{"formula": "oxygen-vacancy–fluorine complex near the interface of an amorphous Al2O3 film on amorphous InGaZnO4", "case": "1.4 Å into the amorphous Al2O3 from interface 2", "xc": "HSE", "remark": "one site in one model; a nearby site is lower; a lower state of another sort isn't counted; a lower structure may be missing; not checked against measurements", "binding energy (positive if bound) relative to interstitial F 4.2 Å into the amorphous Al2O3 (Fermi level at the VBM of amorphous InGaZnO4) [eV]": 1.89, "binding energy (positive if bound) relative to interstitial F 4.2 Å into the amorphous Al2O3 (Fermi level at mid-gap of amorphous InGaZnO4) [eV]": 1.89, "binding energy (positive if bound) relative to interstitial F 4.2 Å into the amorphous Al2O3 (Fermi level at the CBM of amorphous InGaZnO4) [eV]": 1.89}